Sc- and H-doped o-ZrO$_2$ (Pca2₁), Sc on 3.12% of cation sites and H on 1.56% of anion sites, zero external stress, one special quasi-random Zr$_{31}$ScO$_{63}$H cell, domain-wall-free switching with interchange of the spacer and polar layers by DFT-PBEsol (remark: the same calculation in r2SCAN+rVV10 missed its lab check; another path to the same state is lower; real films switch at far lower fields) → ideal coercive field from the steepest point of the switching energy profile, forward 17.6 MV/cm, intrinsic coercive field for backward switching, from the steepest slope of the energy path 15.1 MV/cm